Simulation summary

At the DFT-r2SCAN level, orthorhombic Y2Co2In [Cmmm] shows a net spin moment of 0.0 μB/atom.
At the r2SCAN+rVV10 level, monoclinic LiGeSbTe3 [Cm] shows a net spin moment of 0.0 μB/atom.
According to r2SCAN+rVV10, tetragonal Cu2AlBSe4 [I-4] has a net spin moment of 0.0 μB/atom.
According to r2SCANh, rutile GeO2 [P42/mnm] has a net spin moment of 0.0 μB/atom.
At the rev-vdW-DF2 level, orthorhombic YGaTe3 [Cmc21] shows a net spin moment of 0.0 μB/atom.
According to DFT-r2SCAN, Hf4GeC2 [Cmcm] has a net spin moment of 0.0 μB/atom.
At the r2SCAN+rVV10 level, orthorhombic UGeTe4 [Cmc21] shows a net spin moment of 0.0 μB/atom.
At the r2SCAN+rVV10 level, rhombohedral Mg5Se4S [R-3m] shows a net spin moment of 0.0 μB/atom.
At the DFT-r2SCAN level, TaGe [Cmcm] shows a net spin moment of 0.0 μB/atom.
According to DFT-r2SCAN, cubic MgRh2Si [Fm-3m] has a net spin moment of 0.0 μB/atom.
According to DFT-r2SCAN, ScVGe [I4/mmm] has a net spin moment of 0.0 μB/atom.
According to DFT-r2SCAN, tetragonal Zr4NiIr [I422] has a net spin moment of 0.0 μB/atom.